Nb at the symmetric [1-100] tilt grain boundary with (11-23) boundary plane in hcp Ru, A = 0.83 nm² per solute; RPBE (remark: the same calculation in r2SCAN missed its lab check); segregation energy from a substitutional site in bulk Ru (negative if bound) (most stable site): -0.82 eV